{"compound": "trigonal GaFeRbF6", "space_group": "P312", "system": "neutral oxygen at an interstitial site, 27-atom supercell, referenced to the pure elements", "method": "r2SCAN meta-GGA", "formation energy E_f [eV]": -1.3}